Boltzmann equation in r2SCAN+U predicts that Li2TiV2O6 (lithium titanium vanadium oxide) (No. 12) has a share of the lattice thermal conductivity that is tunnelling between modes at 300 K by the Boltzmann equation in r2SCAN+U of 8.14 % and a mean width of the phonons, as a share of their frequency, in r2SCAN+U at 300 K of 3.7 %.
Boltzmann equation in r2SCAN gives ScAlCO (No. 166) (temperature: 300, grain: 20) a mean lattice thermal conductivity at 300 K by the Boltzmann equation in r2SCAN of 17.38 W/(m K), a lattice thermal conductivity in its worst direction at 300 K by the Boltzmann equation in r2SCAN of 17.10 W/(m K), a ratio of the best direction's lattice thermal conductivity to the worst's at 300 K by the Boltzmann equation in r2SCAN of 1.02, a mean width of the phonons, as a share of their frequency, at 300 K by the Boltzmann equation in r2SCAN of 1.77 %, a share of the lattice thermal conductivity that is tunnelling between modes at 300 K by the Boltzmann equation in r2SCAN of 1.78 % and a mean lattice thermal conductivity in r2SCAN at 300 K in grains of 20 nm of 6.03 W/(m K).
GGA-PBEsol gives CrB-type HfAl (Cmcm) a shear modulus of 78 GPa and a Young's modulus of 193 GPa.
r2SCAN, with independent particles predicts that PuIn2Sb (P4/mmm) has a film's extinction coefficient k at 365 nm of 3.05 and a film's refractive index n at 365 nm of 1.97.